{"formula": "Al2PAs", "sg": "P3m1", "case": "Sn substituting for Al (site 5 of 8), 1 in every 32 substituted", "xc": "DFT (r2SCAN)", "lattice constant a [Å]": 3.951, "lattice constant c [Å]": 25.91, "mean distance from the doped site to its 4 nearest neighbours [Å]": 2.598, "change in volume per atom [%]": 0.891}
{"formula": "ZnHgSSe", "sg": "P222_1", "case": "Te substituting for Se, doped with 25% tellurium", "xc": "hybrid DFT (HSE06)", "lattice constant a [Å]": 5.830, "lattice constant b [Å]": 5.909, "lattice constant c [Å]": 5.833, "mean distance from the doped site to its 4 nearest neighbours [Å]": 2.670, "change in volume per atom [%]": 2.874}
{"formula": "Mg3BN3", "sg": "P63/mmc", "case": "Ge substituting for B, 1 in 8", "xc": "hybrid DFT (HSE06)", "lattice constant a [Å]": 3.541, "lattice constant c [Å]": 16.21, "mean distance from the doped site to its 2 nearest neighbours [Å]": 1.751, "change in volume per atom [%]": 1.575}
{"formula": "AlAuSr2", "sg": "R3m", "xc": "DFT (r2SCAN)", "lattice constant a [Å]": 4.518, "lattice constant c [Å]": 24.41}
{"formula": "L12 Rh3V", "case": "Ti substituting for vanadium, doped with 25% titanium", "xc": "DFT (r2SCAN)", "lattice constant a [Å]": 3.785, "mean distance from the doped site to its 12 nearest neighbours [Å]": 2.697, "change in volume per atom [%]": 0.904}
{"formula": "Ga4InZn3Ca2", "sg": "C222", "xc": "DFT (r2SCAN)", "lattice constant a [Å]": 5.936, "lattice constant b [Å]": 5.956, "lattice constant c [Å]": 11.19}
{"formula": "Nb3TaAsP3", "sg": "C2", "case": "Se substituting for P (next to 4 Nb and 2 Ta), doped with 16.7% selenium", "xc": "DFT (r2SCAN)", "lattice constant a [Å]": 4.778, "lattice constant b [Å]": 11.57, "lattice constant c [Å]": 4.777, "mean distance from the doped site to its 6 nearest neighbours [Å]": 2.636, "change in volume per atom [%]": 1.337}
{"formula": "zinc telluride", "sg": "F-43m", "case": "W substituting for Zn, 1 in every 16 substituted", "xc": "DFT (r2SCAN)", "lattice constant a [Å]": 6.120, "mean distance from the doped site to its 4 nearest neighbours [Å]": 2.636, "change in volume per atom [%]": 0.301}